[rev-vdW-DF2] monoclinic O1 Si1 Ti4 (P2/m): average volume per atom = 14.1 Å3/atom